DFT results

| Crystal | System | Method | Remark | Principal ¹³C hyperfine value (smallest in size) [MHz] | Principal ¹³C hyperfine value (middle in size) [MHz] | Principal ¹³C hyperfine value (largest in size) [MHz] | Core-polarization part of the isotropic ¹³C hyperfine coupling [MHz] |
|---|---|---|---|---|---|---|---|
| zinc-blende silicon carbide | O_{C} defect, 3C polytype, charge +1, spin 1/2, about Td symmetry, nucleus: C with 4 Si at 1.88 to 1.89 Å, 3.5 Å from the atom with the most spin, mean of 12 alike | HSE06 | the cell is far too small for this state | 1.43 | 1.58 | 1.61 | 0.29 |
| diamond (carbon) | O_{C} defect, charge +1, spin 1/2, about C3v symmetry, nucleus: C with 4 C at 1.48 to 1.54 Å, 1.48 Å from the atom with the most spin, mean of 3 alike | HSE06 | - | -25.5 | -28.2 | -29.8 | 3.14 |